crystal, system, method, result
[Rh(NH3)(OH)(H2O)4]2+ in water, "octahedral, singlet", B3LYP-D4/C-PCM with no outer waters, Rh–N(ammine) bond distance 2.025 Å; Rh–OH bond length 1.968 Å; shortest Rh–O(water) distance 2.054 Å; largest Rh–O_w bond distance 2.134 Å
aqueous [Rh(NH3)2(H2O)4]³⁺, "octahedral, singlet", B3LYP-D4/C-PCM with no outer waters, Rh–N(ammine) bond distance 2.030 Å; shortest Rh–O(water) distance 2.051 Å; largest Rh–O_w bond distance 2.101 Å